According to r2SCAN+rVV10//rev-vdW-DF2, AlF(ads) → Al(ads) + F(ads) on Ni₂Al₃(101̄1) (Al termination) (remark: the same calculation in rev-vdW-DF2 missed its lab check) has an E_a from the adsorbed reactant of 0.71 eV and an energy of the activated complex relative to the reactant in the gas phase of -1.71 eV.
According to rev-vdW-DF2, the reaction CH3C(CH)OH* → CH3C(C)OH* + H* on Ir(100) (remark: this method missed its lab check) has an E_a from the adsorbed reactant of 0.64 eV.
According to optB88-vdW//rev-vdW-DF2, the bond scission step AlI₃* → AlI₂* + I* on the Al/Ir-terminated (110) facet of IrAl decorated with Al adatoms at 3.9 nm⁻² (in-plane cell area 1.02 nm²) (remark: the same calculation in rev-vdW-DF2 missed its lab check on clean surfaces' barriers; it may split as it lands) has an E_a from the adsorbed reactant of 0.05 eV.
At the RPBE//rev-vdW-DF2 level, the reaction Rh(acac)(CO)2* → Rh(acac)(CO)* + CO* on Rh(211) precovered with 7.9 O per nm² (1.78 nm² cell, acac: acetylacetonate) (remark: the surface itself rearranges; the reactant is unbound in this method, so this means little) shows an E_a from the adsorbed reactant of 2.09 eV.
According to RPBE//rev-vdW-DF2, the reaction C2H4* → 2 CH2* on Al/Cu-terminated θ-CuAl2(101) (remark: the saddle has no imaginary mode on a rigid slab) has an E_a from the adsorbed reactant of 0.87 eV and an energy of the activated complex relative to the reactant in the gas phase of 0.97 eV.
At the optB88-vdW//rev-vdW-DF2 level, N₂H₄(ads) → NH₂NH(ads) + H(ads) on chd-precovered (1.3 nm⁻²) Ru(0001) (1.59 nm² cell, chd: 1,3-cyclohexadiene) (remark: the same calculation in rev-vdW-DF2 missed its lab check on clean surfaces' barriers; the search may have missed a lower arrangement of the layer) shows an E_a from the adsorbed reactant of 0.80 eV and a reverse activation barrier from the separately adsorbed products of 1.56 eV.
At the RPBE//rev-vdW-DF2 level, H transfer from the CH₃CH(CH₂)CH₃ ligand of adsorbed Ru(CH₃CH(CH₂)CH₃)Cl₃ to the Al/Ru-terminated RuAl(110) surface, giving Ru(CH₃C(CH₂)CH₃)Cl₃* + H* (remark: close to its periodic image, so may depend on the cell's size) shows an E_a from the adsorbed reactant of 0.86 eV.
At the RPBE//rev-vdW-DF2 level, CNH* → NH* + C* on Al-terminated NiAl(100) shows an E_a from the adsorbed reactant of 1.03 eV.